DFT results

CsKInBi (space group No. 160) / PBEsol / bulk elastic modulus: 10 GPa
BaZn2 (space group No. 74) / r2SCAN / bulk elastic modulus: 31 GPa
BaAgSeF (space group No. 129) / PBEsol / bulk elastic modulus: 56 GPa
MgCdZn2O4 (space group I-4m2) / MACE-MPA-0 (machine-learned potential) / bulk elastic modulus: 148 GPa
SnNi5 (space group No. 189) / r2SCAN (remark: doubtful) / bulk elastic modulus: 189 GPa
cubic TiAl3 / r2SCAN / bulk elastic modulus: 116 GPa; vs experiment: TiAl3 (tI8, I4/mmm): bulk modulus 105.6 GPa (polycrystal, average of single-crystal constants)
Sc5Pb4 (space group No. 12) / r2SCAN / bulk elastic modulus: 66 GPa
TaNi7 (space group No. 187) / EAM (force field) / bulk elastic modulus: 183 GPa
LiTiCoSn (space group No. 216) / PBEsol / bulk elastic modulus: 134 GPa
Ti2N2BrI (space group No. 25), on the lattice of Hf2N2BrI / rev-vdW-DF2 / bulk elastic modulus: 18 GPa
NaBaZnSb (space group No. 216), on the lattice of NaBaHgSb / PET-OMat-S+D3(BJ) (machine-learned potential) / bulk elastic modulus: 24 GPa
Sc4SnAsTe2 (space group No. 10) / PET-OMat-S (machine-learned potential) / bulk elastic modulus: 65 GPa
TaPt2Ni (space group No. 59) / PBEsol / bulk elastic modulus: 278 GPa
Mg2Hg2ZnSe5 (space group No. 44), on the lattice of Mg2Cd2ZnSe5 / PET-MAD-S 1.6 (machine-learned potential) / bulk elastic modulus: 52 GPa
RhCuZn4 (space group No. 12) / PBEsol / bulk elastic modulus: 142 GPa
Mo3WTi2C6 (space group P-3m1) / PET-OMAD-S (machine-learned potential) / bulk elastic modulus: 295 GPa
Ta8Ru3Cu (space group P4/mmm) / r2SCAN / bulk elastic modulus: 238 GPa
Cs2KMoBr6 (space group No. 225) / PBEsol / bulk elastic modulus: 17 GPa
AgSb2Br12 (space group No. 2) / r2SCAN+D3(BJ) / bulk elastic modulus: 15 GPa
YTaN2O (space group No. 14) / MACE-MPA-0 (machine-learned potential) / bulk elastic modulus: 179 GPa
BiGaCl6 (space group No. 148), on the lattice of BiAlCl6 / PET-OMat-S+D3(BJ) (machine-learned potential) / bulk elastic modulus: 36 GPa
Mn2CoSi (space group No. 216) / PBEsol (remark: doubtful: the cell is unstable against strain in DFT) / bulk elastic modulus: 246 GPa
TlBiSTe (space group No. 160), on the lattice of KBiSTe / PBEsol / bulk elastic modulus: 26 GPa
AgGaSnSe4 (space group No. 74) / PBEsol / bulk elastic modulus: 64 GPa